formula & symmetry & system & method & result \\
\hline
Hg2Zn3S2Te3 & R3m, no. 160 & +1.5% uniaxial strain along [1-100] & PBEsol & energy relative to the unstrained cell 0.671 meV/atom; uniaxial stress, positive in tension 0.669 GPa \\
SnS2 & P21/c, no. 14 & -3% biaxial strain in the (100) plane, other dimensions held & r2SCAN+D3(BJ) & energy relative to the unstrained cell 7.672 meV/atom; mean in-plane stress, positive in tension -1.516 GPa \\
RuIr3O8 & Immm, no. 71 & -2% biaxial strain in the (100) plane & PET-MAD-S 1.6 (machine-learned potential) & energy relative to the unstrained cell 11.94 meV/atom; mean in-plane stress, positive in tension -9.441 GPa \\
Li2BaSiO4 & I-42m, no. 121 & -2% biaxial strain in the (100) plane & r2SCAN+rVV10 & energy relative to the unstrained cell 5.058 meV/atom; mean in-plane stress, positive in tension -3.180 GPa \\
vacancy-ordered double perovskite Rb2PtCl6 & - & +1% biaxial strain in the (001) plane, other dimensions held & vdW-DF2 & energy relative to the unstrained cell 0.647 meV/atom; mean in-plane stress, positive in tension 0.336 GPa \\
inverse spinel Mg2TiO4 & Imma & +3% biaxial strain in the (010) plane, other dimensions held & rigid-ion Morse (force field) & energy relative to the unstrained cell 19.38 meV/atom; mean in-plane stress, positive in tension 8.697 GPa \\
CaYZn2Ga2 & P-3m1 & +2% biaxial strain in the (0001) plane & PET-MAD-S 1.6 (machine-learned potential) & energy relative to the unstrained cell 7.153 meV/atom; mean in-plane stress, positive in tension 2.715 GPa \\
Cs3MoO3H3 & R3 & +2% uniaxial strain along [1-100], other dimensions held & PBEsol & energy relative to the unstrained cell 0.745 meV/atom; uniaxial stress, positive in tension 0.777 GPa \\
Ru4Cu3Al3 & Cm, no. 8 & +1.6% biaxial strain in the (001) plane & PET-OMat-S (machine-learned potential) & energy relative to the unstrained cell 2.530 meV/atom; mean in-plane stress, positive in tension 1.830 GPa \\
Nb7Ni6 & R-3m, no. 166 & -1% uniaxial strain along [1-100] & PET-OMAD-S (machine-learned potential) & energy relative to the unstrained cell 0.852 meV/atom; uniaxial stress, positive in tension -1.917 GPa \\
Hf2Ir2CoNiAl2 & P-4m2, no. 115 & -1% uniaxial strain along [100] & SevenNet-l3i5 (machine-learned potential) & energy relative to the unstrained cell -1.577 meV/atom; uniaxial stress, positive in tension -0.409 GPa \\
ordered GeS0.5Te0.5 & R3m, no. 160 & +1.5% biaxial strain in the (0001) plane, other dimensions held & MACE-MPA-0 (machine-learned potential) & energy relative to the unstrained cell 3.541 meV/atom; mean in-plane stress, positive in tension 1.493 GPa \\